| Compound | Space group | Case | Functional | Remark | Result |
|---|---|---|---|---|---|
| Hf4ZnSi | I422 | +1% uniaxial strain along [110] | PET-OMAD-S (machine-learned potential) | - | E_strained − E_unstrained 0.830 meV atom⁻¹; uniaxial stress (tension positive) 1.399 GPa |
| hexagonal Pd6Ge2Si | P-6, No. 174 | under +0.75% shear between [0001] and [11-20] | PET-OMAD-S (machine-learned potential) | - | E_strained − E_unstrained 0.181 meV atom⁻¹; shear stress 0.545 GPa |
| rhombohedral Co4Al3Si | R3, No. 146 | (0001) plane strained biaxially by +0.8% | SevenNet-l3i5 (machine-learned potential) | - | E_strained − E_unstrained 1.380 meV atom⁻¹; direction-averaged in-plane stress σ_ip (positive for tension) 2.307 GPa |
| tetragonal BaSrNbTiO6 | P4mm, No. 99 | +2.4% equibiaxial strain in (001), other strain components zero | SevenNet-0 (machine-learned potential) | - | E_strained − E_unstrained 17.03 meV atom⁻¹; direction-averaged in-plane stress σ_ip (positive for tension) 8.051 GPa |
| W3MoS2Se6 | P3m1 | +1.6% biaxial strain in the (0001) plane | DFT-LDA | - | E_strained − E_unstrained 7.347 meV atom⁻¹; direction-averaged in-plane stress σ_ip (positive for tension) 3.927 GPa |
| tetragonal Ba4BiAsSb2O12 | I4/mmm, No. 139 | under uniaxial strain of +2% in the [001] direction, other dimensions fixed | PET-MAD-S 1.6 (machine-learned potential) | - | E_strained − E_unstrained 2.934 meV atom⁻¹; uniaxial stress (tension positive) 2.934 GPa |
| HfWO5 | Pmn21 | +1% biaxial strain in the (010) plane | DFT-LDA | doubtful | E_strained − E_unstrained 3.413 meV atom⁻¹ |
| Cd3Hg2S3Se2 | R3m | -1.5% biaxial strain in the (0001) plane | Stillinger-Weber (force field) | - | E_strained − E_unstrained 4.378 meV atom⁻¹; direction-averaged in-plane stress σ_ip (positive for tension) -1.825 GPa |
| tetragonal Mn2CoNi | P4/mmm, No. 123 | under +1.2% shear between [100] and [001] | MACE-MPA-0 (machine-learned potential) | - | E_strained − E_unstrained 0.704 meV atom⁻¹; shear stress 1.529 GPa |
| monoclinic Hg2P3Cl | C2/c, No. 15 | uniaxially strained by +1.6% along [100] | GGA-PBEsol | - | E_strained − E_unstrained 0.775 meV atom⁻¹; uniaxial stress (tension positive) 0.734 GPa |
| Ba3C | P63/mcm | +0.5% biaxial strain in the (0001) plane | PET-OMat-S (machine-learned potential) | - | E_strained − E_unstrained 0.234 meV atom⁻¹; direction-averaged in-plane stress σ_ip (positive for tension) 0.145 GPa |
| hexagonal ordered W0.75Mo0.25Se2 | P-6m2, No. 187 | under uniaxial strain of +1.5% in the [1-100] direction, other dimensions fixed | GFN1-xTB (tight binding) | - | E_strained − E_unstrained 2.149 meV atom⁻¹; uniaxial stress (tension positive) 2.364 GPa |
| tetragonal NaLaTa2O6 | P4/mmm, No. 123 | (110) plane strained biaxially by +1% | PET-OMAD-S (machine-learned potential) | - | E_strained − E_unstrained 2.038 meV atom⁻¹; direction-averaged in-plane stress σ_ip (positive for tension) 2.542 GPa |
| tetragonal sodium alanate | - | (001) plane strained biaxially by -4.5% | PET-OMAD-S (machine-learned potential) | - | E_strained − E_unstrained 7.838 meV atom⁻¹; direction-averaged in-plane stress σ_ip (positive for tension) -2.699 GPa |
| rhombohedral Ti3V2CN4 | R3m, No. 160 | under +3.6% shear between [0001] and [1-100] | PET-MAD-S 1.6 (machine-learned potential) | - | E_strained − E_unstrained 7.130 meV atom⁻¹; shear stress 6.949 GPa |
| orthorhombic ordered Cd0.25Zn0.75S0.5Te0.5 | Cmm2, No. 35 | +2% equibiaxial strain in (010), other strain components zero | Stillinger-Weber (force field) | - | E_strained − E_unstrained 10.12 meV atom⁻¹; direction-averaged in-plane stress σ_ip (positive for tension) 3.098 GPa |
| monoclinic ordered Sn0.4Si0.6 | Cm, No. 8 | +2% equibiaxial strain in (001), other strain components zero | r²SCAN | - | E_strained − E_unstrained 9.865 meV atom⁻¹; direction-averaged in-plane stress σ_ip (positive for tension) 3.008 GPa |
| theta-alumina | - | uniaxially strained by +0.8% along [010] | PET-OMat-S (machine-learned potential) | - | E_strained − E_unstrained 0.645 meV atom⁻¹; uniaxial stress (tension positive) 2.690 GPa |
| monoclinic ordered Hf0.25Ti0.75Si | Pm, No. 6 | (001) plane strained biaxially by +1% | SevenNet-0 (machine-learned potential) | - | E_strained − E_unstrained 1.994 meV atom⁻¹; direction-averaged in-plane stress σ_ip (positive for tension) 2.057 GPa |
| SnGeO4 | Pmn21 | +2% biaxial strain in the (010) plane, other dimensions held | PET-OMat-S (machine-learned potential) | - | E_strained − E_unstrained 11.90 meV atom⁻¹; direction-averaged in-plane stress σ_ip (positive for tension) 8.117 GPa |
| monoclinic ZrMoO5 | Pm, No. 6 | (010) plane strained biaxially by +1% | CHGNet 0.3.0+D3(BJ) (machine-learned potential) | - | E_strained − E_unstrained 2.243 meV atom⁻¹; direction-averaged in-plane stress σ_ip (positive for tension) 2.429 GPa |
| chalcopyrite copper gallium diselenide | - | uniaxially strained by -1% along [110] | MACE-MPA-0 (machine-learned potential) | - | E_strained − E_unstrained 0.508 meV atom⁻¹; uniaxial stress (tension positive) -0.720 GPa |
| orthorhombic Mg4Zn3O7 | Imm2, No. 44 | (010) plane strained biaxially by +1% | rigid-ion Morse (force field) | - | E_strained − E_unstrained 1.855 meV atom⁻¹; direction-averaged in-plane stress σ_ip (positive for tension) 3.107 GPa |
| Ga3AlO6 | R3 | +0.8% biaxial strain in the (0001) plane | GFN1-xTB (tight binding) | - | E_strained − E_unstrained 1.217 meV atom⁻¹; direction-averaged in-plane stress σ_ip (positive for tension) 2.340 GPa |